Task: estimate the r2SCAN+SOC result for the (001) surface of MgPd2 (Pnma) (12.2 Å film).
Answer: theoretical energy gap 0.00 eV

Q: What does LDA give for the (100) surface of RbBaBr3 (Pmmn) (7.3 Å film)?
A: The E_vac − E_CBM is 2.01 eV.

Task: estimate the r2SCAN result for Ge substituting for Si in Si (Ia-3) (1 in 64).
Answer: unit-cell parameter a 6.651 Å, average nearest-neighbor distance at the 4-coordinate dopant site 2.418 Å and volume change per atom 0.196 %

Task: estimate the PBEsol result for a (11-20)-oriented intermetallic FeCoPt surface (P-6m2) (8.2 Å slab).
Answer: surface energy σ 2.22 J m⁻²

Q: What does PBEsol give for the calcium palladium germanide CaPd4Ge2 (P42/mnm)?
A: The formation energy per atom is -0.70 eV atom⁻¹.

Q: What does AM05 give for a (100)-oriented intermetallic CaMgGa3 surface (I-4m2) (8.5 Å slab)?
A: The work function Φ is 3.24 eV.

Q: What does HSE06 give for a (100)-oriented Mn3Ba2As2O2 surface (I4/mmm) (7.8 Å slab) (remark: not the ground state; doubtful: it includes the strain energy of another functional's geometry)?
A: The surface energy σ is 0.72 J m⁻².

Task: estimate the TM result for intermetallic TiAl2 (I4/mmm).
Answer: mean density of states in a window of roughly ±0.4 eV centred on E_F 0.647 states/eV per atom

Task: estimate the HSEsol result for the (11-20) facet of potassium beryllium phosphide K4BeP2 (R-3m) (11.0 Å slab).
Answer: E_vac − E_CBM 1.69 eV

Q: What does r2SCAN+rVV10 give for a (11-20)-oriented MnSrTeO6 surface (P312) (5.1 Å slab)?
A: The IP is 6.44 eV.

Task: estimate the r2SCAN result for a (110)-oriented tetragonal GeP surface (12.5 Å slab).
Answer: avg. NN distance r_NN 2.380 Å, height difference between the highest and lowest nuclei in the film 10.04 Å and minimum interatomic distance 2.365 Å

Task: estimate the HSE06 result for the Lu_Y defect in Y2Si2O7 (P21/m) (1 in every 8 substituted) (remark: doubtful: it includes the strain energy of another functional's geometry).
Answer: ΔE_sub 0.29 eV